DFT results

[r²SCAN] amorphous multicomponent oxide with In, Ga and Zn cations in a mole ratio of 5:1:6, O atom (of a hydroxyl; neighbours Zn at 2.05 Å (which has 4 O), In at 2.10 Å (6 O), In at 2.54 Å (6 O); H at 0.971 Å; 0.97 Å from the defect) at interstitial H (charge +1; as a hydroxyl; nearest metals Zn at 2.2 Å, Zn at 2.5 Å, In at 2.6 Å, In at 2.7 Å and Ga at 2.9 Å) (remark: not checked against measurements; a learned potential made the glass; without the cell's charged background, about 0.2 eV higher per unit of positive charge; with the core hole its sign may differ): initial-state O 1s binding-energy shift (relative to its element's mean in the defect-free film) = 1.04 eV, initial-state O 1s binding-energy shift (relative to the same atom without the defect) = 1.71 eV
[r²SCAN] amorphous In-Ga-Zn oxide (In:Ga:Zn = 2:1:3), O atom (bonded to 1 In and 2 Zn; to 1 In and 3 Zn without the defect; 3.83 Å from the defect) at interstitial H (charge +1; as a hydroxyl; nearest metals In at 2.3 Å, Zn at 2.5 Å, In at 2.6 Å, Zn at 3.0 Å and In at 3.1 Å) (remark: not checked against measurements; a learned potential made the glass; without the cell's charged background, about 0.2 eV higher per unit of positive charge; with the core hole its sign may differ): initial-state O 1s binding-energy shift (relative to its element's mean in the defect-free film) = -0.73 eV, initial-state O 1s binding-energy shift (relative to the same atom without the defect) = 0.28 eV
[r²SCAN] amorphous In-Zn mixed oxide with a molar In-to-Zn ratio of 1:1, O atom (bonded to 4 In; 3.32 Å from the defect) at interstitial H (charge +1; as a hydroxyl; nearest metals Zn at 2.4 Å, In at 2.5 Å, Zn at 2.6 Å, In at 2.7 Å and Zn at 2.7 Å) (remark: not checked against measurements; a learned potential made the glass; includes a lasting rearrangement of the glass; without the cell's charged background, about 0.2 eV higher per unit of positive charge; with the core hole its sign may differ): initial-state O 1s binding-energy shift (relative to its element's mean in the defect-free film) = -0.06 eV, initial-state O 1s binding-energy shift (relative to the same atom without the defect) = 0.10 eV
[r²SCAN] amorphous Ga2O3 (a-Ga2O3), O atom (bonded to 4 Ga; to 3 Ga without the defect; 2.31 Å from the defect) at an O vacancy holding one H (charge +1; as H on metal; the missing O was bonded to 3 Ga; nearest metals Ga at 1.8 Å, Ga at 2.0 Å, Ga at 2.3 Å, Ga at 3.1 Å and Ga at 3.2 Å) (remark: not checked against measurements; a learned potential made the glass; without the cell's charged background, about 0.2 eV higher per unit of positive charge; with the core hole its sign may differ): initial-state O 1s binding-energy shift (relative to its element's mean in the defect-free film) = -0.14 eV, initial-state O 1s binding-energy shift (relative to the same atom without the defect) = -0.01 eV
[r²SCAN] amorphous In-Zn mixed oxide with a molar In-to-Zn ratio of 1:3, O atom (bonded to 2 In and 2 Zn; 2.90 Å from the defect) at an O vacancy holding one H (charge -1; as H on metal; the missing O was bonded to 1 In and 3 Zn; nearest metals Zn at 1.9 Å, Zn at 2.0 Å, Zn at 2.1 Å, In at 2.1 Å and Zn at 3.0 Å) (remark: not checked against measurements; a learned potential made the glass; it may ionize in a larger cell; metals trap two of the electrons, and in HSE06 such forms are almost never as stable as charge +1; without the cell's charged background, about 0.2 eV higher per unit of positive charge; with the core hole its sign may differ): initial-state O 1s binding-energy shift (relative to its element's mean in the defect-free film) = 0.12 eV, initial-state O 1s binding-energy shift (relative to the same atom without the defect) = 0.14 eV
[r²SCAN] amorphous multicomponent oxide with In, Ga and Zn cations in a mole ratio of 3:1:1, O atom (bonded to 3 In and 1 Ga; 3.73 Å from the defect) at an O vacancy holding one H (charge -1; as H on metal; the missing O was bonded to 2 In and 2 Zn; nearest metals Ga at 1.6 Å, In at 1.6 Å, Zn at 2.1 Å, Ga at 3.2 Å and Zn at 3.4 Å) (remark: not checked against measurements; a learned potential made the glass; it may ionize in a larger cell; metals trap two of the electrons, and in HSE06 such forms are almost never as stable as charge +1; without the cell's charged background, about 0.2 eV higher per unit of positive charge; with the core hole its sign may differ): initial-state O 1s binding-energy shift (relative to its element's mean in the defect-free film) = 0.28 eV, initial-state O 1s binding-energy shift (relative to the same atom without the defect) = 0.00 eV
[r²SCAN] low-density a-InGaZnO4 (ρ = 4.75 g/cm³), O atom (bonded to 1 In, 1 Ga and 2 Zn; 3.04 Å from the defect) at an O vacancy holding two H (charge +2; as one H on metal and a hydroxyl; the missing O was bonded to 2 In and 1 Ga; nearest metals Ga at 1.7 Å, In at 2.0 Å, In at 2.3 Å, In at 3.6 Å and Zn at 4.6 Å) (remark: not checked against measurements; a learned potential made the glass; without the cell's charged background, about 0.2 eV higher per unit of positive charge; with the core hole its sign may differ): initial-state O 1s binding-energy shift (relative to its element's mean in the defect-free film) = 0.34 eV, initial-state O 1s binding-energy shift (relative to the same atom without the defect) = 0.22 eV
[r²SCAN] amorphous multicomponent oxide with In, Ga and Zn cations in a mole ratio of 3:2:1, O atom (neighbours In at 2.08 Å (which has 4 O), In at 2.10 Å (6 O), In at 2.11 Å (5 O), In at 2.23 Å (6 O); 2.82 Å from the defect) at an O vacancy (charge +2; the missing O was bonded to 4 In; nearest metals In at 2.4 Å, In at 2.6 Å, In at 2.6 Å, In at 2.7 Å and Ga at 3.8 Å) (remark: not checked against measurements; a learned potential made the glass; without the cell's charged background, about 0.2 eV higher per unit of positive charge; with the core hole its sign may differ): initial-state O 1s binding-energy shift (relative to its element's mean in the defect-free film) = -0.02 eV, initial-state O 1s binding-energy shift (relative to the same atom without the defect) = 0.44 eV